the reaction CH3OH* → CH3O* + H* on Mo(110) precovered with 6.2 Br per nm², 1.12 nm² cell by rev-vdW-DF2 (remark: this method missed its lab check on clean surfaces' barriers) -> activation barrier from the adsorbed reactant 0.43 eV, reverse activation barrier from the separately adsorbed products 1.77 eV, energy of the transition state less that on the clean surface, both relative to the gas 0.21 eV
reaction Rh(acac)(CO)2* → Rh(CO)2* + acac* on Rh(111) precovered with 23.5 B per nm², 1.57 nm² cell, acac: acetylacetonate by rev-vdW-DF2 (remark: this method missed its lab check on clean surfaces' barriers; the surface itself rearranges; the layer has a lower arrangement that the search missed; the saddle has no imaginary mode on a rigid slab; the search may have missed a lower arrangement of the layer) -> activation barrier from the adsorbed reactant 2.13 eV
the reaction CH2CNHCH2* → CH2CNHCH* + H* on Ru(0001) by RPBE//rev-vdW-DF2 -> activation barrier from the adsorbed reactant 0.59 eV
CH3F* → CH3* + F* on the Si-terminated (10-11) surface of hexagonal MoSi2 by optB88-vdW//rev-vdW-DF2 (remark: the same calculation in rev-vdW-DF2 missed its lab check) -> activation barrier from the adsorbed reactant 0.71 eV, energy of the transition state relative to the gas-phase reactant 0.42 eV
reaction Ni(iPr-dad)* → Ni* + iPr-dad* on Si-terminated NiSi2(111), iPr-dad: 1,4-diisopropyl-1,4-diazabutadiene by r2SCAN+rVV10//rev-vdW-DF2 (remark: the same calculation in rev-vdW-DF2 missed its lab check; the saddle has no imaginary mode on a rigid slab; the barrier may be too low, as DFT didn't follow the whole path) -> activation barrier from the adsorbed reactant 0.77 eV
reaction Co(iPr-amd)* → Co* + iPr-amd* on Al/Co-terminated CoAl(110), iPr-amd: N,N'-diisopropylacetamidinate by RPBE//rev-vdW-DF2 (remark: the program warned about an electronic state) -> activation barrier from the adsorbed reactant 0.42 eV
reaction AlH2(Me-amd)* → AlH2* + Me-amd* on Al-terminated RuAl(100), Me-amd: N,N'-dimethylacetamidinate by RPBE//rev-vdW-DF2 (remark: the saddle is mainly another motion than the bond's breaking) -> activation barrier from the adsorbed reactant 0.66 eV, energy of the transition state relative to the gas-phase reactant -0.66 eV
decomposition of surface-bound C2H5 to surface-bound C2H4 and hydrogen adatom on W(110) by r2SCAN+rVV10//rev-vdW-DF2 (remark: the same calculation in rev-vdW-DF2 missed its lab check) -> activation barrier from the adsorbed reactant 0.26 eV
reaction Ir(C2H4)2(acac)* → Ir(C2H4)(acac)* + C2H4* on Ir(111), acac: acetylacetonate by RPBE//rev-vdW-DF2 (remark: it probably has a faster way to split; DFT didn't follow the whole path; the reactant is unbound in this method, so this means little) -> activation barrier from the adsorbed reactant 0.54 eV
CH3CH(CH3)NCCHNC(CH3)CH3* → CH3CH(CH3)NCCH* + CH3C(CH3)N* on Co/Si-terminated CoSi(100) by r2SCAN+rVV10//rev-vdW-DF2 (remark: the same calculation in rev-vdW-DF2 missed its lab check; the barrier may be too low, as DFT didn't follow the whole path; the slab's lower magnetic state isn't used) -> activation barrier from the adsorbed reactant 1.48 eV, energy of the transition state relative to the gas-phase reactant -2.59 eV
the reaction SiIN(CH3)2* → N(CH3)2* + SiI* on Si/Ti-terminated C54-TiSi2(131) (axes a < b < c) by rev-vdW-DF2 (remark: this method missed its lab check; a bond is so stretched that an adsorbate may be little more than its pieces; the barrier may be far too high, as the path may not begin at the reactant's lowest pose) -> activation barrier from the adsorbed reactant 1.79 eV
the reaction H2* → 2 H* on Al/Sc-terminated Al3Sc(111) precovered with 13.8 N per nm², 1.16 nm² cell by r2SCAN+rVV10//rev-vdW-DF2 (remark: the same calculation in rev-vdW-DF2 missed its lab check on clean surfaces' barriers; the surface itself rearranges; the layer rearranges into a lower form than its reference; counts from the reactant's rearranged layer; the layer is metastable) -> activation barrier from the adsorbed reactant 0.62 eV, reverse activation barrier from the separately adsorbed products 2.52 eV
H atom transfer from adsorbed CH3OH to the Si-terminated Mo3Si(110) surface, leaving CH2OH* by r2SCAN+rVV10//rev-vdW-DF2 (remark: the same calculation in rev-vdW-DF2 missed its lab check; the barrier may be too low, as DFT didn't follow the whole path) -> activation barrier from the adsorbed reactant 1.44 eV, energy of the transition state relative to the gas-phase reactant 0.60 eV
the reaction AlH(CH3)2I* → AlH(CH3)I* + CH3* on Al-terminated θ-CuAl2(001) by r2SCAN+rVV10//rev-vdW-DF2 (remark: the same calculation in rev-vdW-DF2 missed its lab check) -> activation barrier from the adsorbed reactant 0.53 eV
elementary step Ta(CH3O)(NH)(ad) → Ta(NH)(ad) + CH3O(ad) on ε-TaN(10-11) terminated by N atoms by rev-vdW-DF2 (remark: this method missed its lab check) -> activation barrier from the adsorbed reactant 0.97 eV
the reaction Ti(N(CH3)2)Cl* → Ti(N(CH3)2)* + Cl* on Al-terminated Al3Ti(110) by RPBE//rev-vdW-DF2 (remark: the program warned about an electronic state; the top lies below the separated reactants or products) -> activation barrier from the adsorbed reactant 0.84 eV
H atom transfer from adsorbed CHC to the Si-terminated Mo5Si3(110) surface, leaving C2* by r2SCAN+rVV10//rev-vdW-DF2 (remark: the same calculation in rev-vdW-DF2 missed its lab check; the barrier may be far too high, as the path may not begin at the reactant's lowest pose) -> activation barrier from the adsorbed reactant 1.80 eV
the reaction Al(CH3CH(CH2)CH3)2(N(CH3)2)* → Al(CH3CH(CH2)CH3)(N(CH3)2)* + CH3CH(CH2)CH3* on Al-terminated Al3Ta(110) by RPBE//rev-vdW-DF2 (remark: the saddle is mainly another motion than the bond's breaking; the top lies below the separated reactants or products) -> activation barrier from the adsorbed reactant -0.08 eV, energy of the transition state relative to the gas-phase reactant -0.27 eV
the reaction AlH(Me-amd)* → Al(Me-amd)* + H* on Al/Ni-terminated NiAl(110), Me-amd: N,N'-dimethylacetamidinate by r2SCAN+rVV10//rev-vdW-DF2 (remark: the same calculation in rev-vdW-DF2 missed its lab check) -> activation barrier from the adsorbed reactant 0.12 eV
the reaction Co(CH2CHCH2)* → Co(CH2CHCH)* + H* on Si-terminated CoSi2(111) by RPBE//rev-vdW-DF2 -> activation barrier from the adsorbed reactant 1.46 eV
surface reaction Al(CH3)ClF_ads → Al(CH3)Cl_ads + F_ads on IrAl(110), Al/Ir termination by RPBE//rev-vdW-DF2 -> activation barrier from the adsorbed reactant 1.03 eV, energy of the transition state relative to the gas-phase reactant -0.13 eV
the reaction cyclo[CH(SiH2)CHCHCHCH]* → cyclo[CH(SiH)CHCHCHCH]* + H* on Ni-terminated δ-Ni2Si(100) (axes b < a < c) by RPBE//rev-vdW-DF2 -> activation barrier from the adsorbed reactant 0.21 eV
CCHCHCHCC(a) → CHCHCHC(a) + C2(a) at the Si-terminated WSi2(112) surface, tetragonal polymorph by r2SCAN+rVV10//rev-vdW-DF2 (remark: the same calculation in rev-vdW-DF2 missed its lab check) -> activation barrier from the adsorbed reactant 1.90 eV
reaction ring-C6* → chain-C6* on Al/Rh-terminated RhAl(110), chain-C6: a chain of bare carbon atoms, ring-C6: a ring of bare carbon atoms by r2SCAN+rVV10//rev-vdW-DF2 (remark: the same calculation in rev-vdW-DF2 missed its lab check) -> activation barrier from the adsorbed reactant 0.40 eV